* CuO2 (P4_2/mnm, No. 136): SevenNet-0 (machine-learned potential) (remark: doubtful: it includes the strain energy of another functional's geometry) total energy with respect to the Cmcm structure -71.63 meV per atom
* Li2CdIn (Fm-3m, No. 225): DFT (LDA) incompressibility 48 GPa